Calculated properties

transition-state theory on HSE06-D3(BJ)//r²SCAN+rVV10 with a ωB97M-V cluster correction gives the reaction In-O-H* + SiCl4 → In-O-SiCl3* + HCl (next cycle's ligand exchange; following O-H* + InMe3 → O-InMe2* + CH4 and then O-InMe2* + H2O → O-InMe(OH)* + CH4 and then O-InMe(OH)* + H2O → O-In(OH)2* + CH4; the grafted In is bonded to one O and one OH of the surface) on hydroxylated α-cristobalite SiO₂(101) (single silanols, 4.9 OH/nm²) (1.63 nm² cell) (remark: r2SCAN+rVV10 missed its lab check on barriers; a lower path may exist; other bonds change too; the starting surface has a lower form; this method's largest rise lies between other states) a log10 of the gas-surface reaction rate per available site (s⁻¹) at a reactant partial pressure of 1 Torr and 100 °C of 2.5, a log10 of the gas-surface reaction rate per available site (s⁻¹) at a reactant partial pressure of 1 Torr and 200 °C of 2.1, a log10 of the gas-surface reaction rate per available site (s⁻¹) at a reactant partial pressure of 1 Torr and 300 °C of 1.9 and a log10 of the gas-surface reaction rate per available site (s⁻¹) at a reactant partial pressure of 1 Torr and 400 °C of 1.8. r²SCAN+rVV10 gives a single Sn adatom on bare TiC(100) a dTS(ad–C), shortest, lowest-barrier hop of 2.20 Å, an adatom height at the transition state of the easiest hop, relative to the clean surface's outermost atom of 2.16 Å, a net Bader charge at the saddle point of the lowest-energy hopping path of 0.36 e and an unsigned Hirshfeld spin moment of the adatom in the transition state for the easiest hop of 0.43 μ_B. DD-r²SCAN gives a Ti–H defect pair (Ti_Hf–Hᵢ) in monoclinic HfO₂ (net spin 1 μB at charge -2 and 2 μB at charge -3) (remark: the pair isn't bound at some charges; such values missed their lab check) a Franck–Condon shift dFC in charge state -2, from the geometry of charge state -3 of 1.05 eV, a Huang-Rhys parameter for charge state -2, from the relaxed geometry of charge state -3 of 18, an effective phonon energy ħΩ in charge state -2, along the -2/-3 configuration coordinate of 51 meV, a Franck–Condon shift dFC in charge state -3, from the geometry of charge state -2 of 1.00 eV, a Huang-Rhys parameter for charge state -3, from the relaxed geometry of charge state -2 of 19 and an effective phonon energy ħΩ in charge state -3, along the -2/-3 configuration coordinate of 46 meV. rev-vdW-DF2 predicts that the band of the symmetric W-F stretch of F bonded to W (one mode per cell) at the reacting site after the step WF5* → WF4* + F* (earlier: WF6 dissociates at its bond to F) on clean Ru(0001) surface (1.0 nm² cell) (remark: not checked against measurements; the product may have lower forms) has an infrared band strength per cell for out-of-plane polarisation of 53 km/mol. ωB97M-V/C-PCM//B3LYP-D4 gives scission of the In-O linkage in In(OH)₂(H₂O)-OSn(OH)₃, a cluster model for an oxide containing In, Ga, Zn or Sn such as IGZO or ITO, by HF in water (3 further explicit waters, etchant at 1 mol/L, a path on which the metal first binds the new group) (remark: this method missed its lab check; the metal has fewer neighbors than in many solids, so may react far more easily than its film; the metal may hold too few waters; ωB97M-V's barriers on metals are below measured ones; forms with a further bridge, which can be much lower, were left out) a maximum Gibbs energy rise from the reactants or any minimum to a later transition state at 25 °C of 44.1 kJ/mol and a base-10 logarithm of the per-bond Eyring rate in s⁻¹ at 25 °C and an etchant concentration of 1 mol L⁻¹ of 5.1. r²SCAN+rVV10//rev-vdW-DF2 predicts that the reaction CH3CH(CH3)OH* → CH3CH(CH2)OH* + H* on Mo(110) precovered with 1.8 CH2CHCHCH2 per nm² (1.12 nm² cell) (remark: the same calculation in rev-vdW-DF2 missed its lab check on clean surfaces' barriers; the layer has a lower arrangement that the search missed; any barrier to entering the layer is left out) has a transition-state level on the energy profile, with the gas-phase reactant as zero of -0.32 eV. LAK on r²SCAN geometries gives an O atom (bonded to 2 Ga and 1 Zn; 2.89 Å from the defect) at an O vacancy holding one H (charge -1; as H on metal; the missing O was bonded to 2 Ga and 1 Zn; nearest metals Ga at 1.8 Å, Ga at 1.8 Å, Zn at 2.4 Å, Zn at 3.0 Å and Zn at 3.3 Å) in a-Ga-Zn-O (cation ratio Ga:Zn = 1:1) (remark: such values missed their lab check; a learned potential made the glass; metals trap two of the electrons) an electric quadrupole coupling constant C_Q of the O-17 nucleus of 3.93 MHz. rev-vdW-DF2 predicts that the band of the bend of CH bonded to two C and Ir (the 5th highest in wavenumber of 5 such; 3 modes per cell) at the reacting site after the step RuCp2 → Ru(C5H5)* + C5H5* on clean Ir(111) surface (1.0 nm² cell) (remark: such values missed their lab check in r2SCAN+rVV10; the product may have lower forms) has a harmonic freq. (intensity-weighted avg.) of 807 cm^-1.